Computed values

Crystal	Symmetry	Method	Remark	E_mix (ref. ZrGe and HfGe, both Cmcm) [meV atom⁻¹]
HfZrGe2	Pm	LDA	doubtful: it includes the strain energy of another functional's geometry	0.152